Calculated properties

cubic Cu2O(111)/hexagonal MoTe2(0001) / r2SCAN+rVV10 with HSE06 band edges / valence offset (film less substrate): 0.0587 eV / conduction offset (film less substrate): 0.802 eV
cubic BaO(100)/cubic KBr(110) / r2SCAN+rVV10 with HSE06 band edges / valence offset (film less substrate): 1.87 eV / conduction offset (film less substrate): -0.422 eV